r²SCAN gives V_Ba^{0} in Ba2SnTiO6 in Amm2 (30-atom cell, chemical potentials of the pure elements) (remark: doubtful: it includes the strain energy of another functional's geometry) a defect formation energy of 10.1 eV.

rev-vdW-DF2 gives a two-dimensional structure of SnSb2Te4 in R-3m (2 ML) an electron affinity of 4.5 eV.